cubic PbK3 [#221] was studied in MACE-MPA-0 (machine-learned potential), where its mixing energy relative to K and Pb in the Fm-3m structure equals -14.64 meV per atom.